First-principles data

1. InGaZnO$_4$ in the amorphous phase, defect-free quenched configuration #2: r2SCAN ΔSCF (remark: such values missed their lab check; a learned potential made the glass) change in the mean binding-energy difference O 1s less In 3d (relative to crystalline In2O3) 0.00 eV, change in the mean binding-energy difference O 1s less Ga 2p (relative to crystalline β-Ga2O3) -0.45 eV, change in the mean binding-energy difference O 1s less Zn 2p (relative to crystalline ZnO) -0.53 eV